MeSH adsorbed on Si(111), with one H on each top Si atom (coverage 0.87 per nm², intact) was studied in r²SCAN+rVV10, where its slab deformation energy equals 0.01 eV, its deformation energy of the adsorbate equals 0.00 eV, its adsorbate-surface interaction energy E_int at the adsorbed geometry equals -0.21 eV, its adsorption energy contribution from nonlocal vdW correlation equals -0.14 eV, its adsorption ΔZPE equals 0.01 eV and its maximum adsorbate vibrational wavenumber (harmonic approximation) equals 3138 cm^-1.
Within r²SCAN+rVV10, CF2 adsorbed on graphite(0001) (coverage 0.77 per nm², intact) is found to have a slab deformation energy of 0.00 eV, a deformation energy of the adsorbate of 0.00 eV, an adsorbate-surface interaction energy E_int at the adsorbed geometry of -0.23 eV, an adsorption energy contribution from nonlocal vdW correlation of -0.15 eV, an adsorption ΔZPE of 0.02 eV and a maximum adsorbate vibrational wavenumber (harmonic approximation) of 1191 cm^-1.
Within r²SCAN+rVV10, CpHf(NMe2)3 adsorbed on clean Ta(110) (coverage 0.81 per nm², intact) (remark: partly dissociated, with a bond stretched by over 18%) is found to have a slab deformation energy of 0.69 eV, a deformation energy of the adsorbate of 5.81 eV and an adsorbate-surface interaction energy E_int at the adsorbed geometry of -10.35 eV.
Within r²SCAN+rVV10, CCTBA on a clean Rh(111) surface (coverage 1.01 per nm², intact) (remark: partly dissociated, with a bond stretched by over 18%; at best metastable, as a reacted form is lower in r2SCAN+rVV10) is found to have a slab deformation energy of 0.50 eV, a deformation energy of the adsorbate of 7.73 eV and an adsorbate-surface interaction energy E_int at the adsorbed geometry of -14.74 eV.